* K₅CoO₂Se (#123): HSE06 birefringence at 193 nm from the HSE06 band structure 0.378, HSE06 refractive index at 193 nm 1.72
* LaTaSi₃ (#194): r²SCAN magnetic moment per atom 0.00 Bohr magnetons per atom
* Cu₂ZnSiSe₂S₂ (#5): Boltzmann equation in r2SCAN ratio of coherence conductivity κc to total lattice thermal conductivity κL at 300 K (BTE with the r2SCAN functional) 1.71 %, ratio of the largest to the smallest principal lattice thermal conductivity at 300 K calculated with r2SCAN 1.05, lattice thermal conductivity along the least conductive direction at 300 K (r2SCAN) 5.56 W/m-K, mode-averaged phonon linewidth normalized by frequency at 300 K with the r2SCAN meta-GGA 2.4 %, direction-averaged lattice contribution to the thermal conductivity at 300 K from Boltzmann transport theory at the r2SCAN level 5.69 W/m-K
* MgAl2SnN4 (I-42m): HSE06 computed direct gap Eg^dir 3.37 eV
* Th3WN6 (Cmc21): G0W0 with spin-orbit coupling computed E_gap 3.31 eV
* ordered GaSb₀.₅As₀.₅ (#122): r2SCAN+rVV10 computed direct gap Eg^dir 0.70 eV; vs measured: GaSb0.5As0.5 (alloy, F-43m): band gap = 0.81 eV
* Ti2Cr2C3 (C2/m): r²SCAN theoretical density 5.32 g/cm^3, E_hull (compound itself excluded from the hull) 27 meV per atom, atomisation energy per atom 6.13 eV per atom, electronic DOS g(EF) 0.44 per eV per atom
* Ba₃MgTaNbO₉ (#156): r²SCAN volume per atom 13.7 Å³ per atom